Simulation summary

With transition-state theory on optB88-vdW//r2SCAN+rVV10 (no better than guessing on published processes), we obtain for the initial uptake of MoOCl4 with no inhibitor on bare Mo(110) versus α-cristobalite SiO2(101) with 4.9 Cl per nm² (precursor at 10 Pa) (remark: r2SCAN+rVV10 missed its lab check on sticking probabilities; first steps on ideal surfaces, not a film's selectivity; the limits are for a further step that takes 1 s or no time; this approach missed its lab check on selectivity; uptake on Mo(110) may be too high) a lower limit of log10 of the uptake rate on Mo(110) over that on chlorinated cristobalite (250 °C) of 13.6, a lower limit of log10 of the uptake rate on Mo(110) over that on chlorinated cristobalite (400 °C) of 11.7, a lower limit of log10 of the uptake rate on Mo(110) over that on chlorinated cristobalite (550 °C) of 10.5, a upper limit of log10 of the uptake rate on Mo(110) over that on chlorinated cristobalite (250 °C) of 15.0, a upper limit of log10 of the uptake rate on Mo(110) over that on chlorinated cristobalite (400 °C) of 15.5 and a upper limit of log10 of the uptake rate on Mo(110) over that on chlorinated cristobalite (550 °C) of 15.8.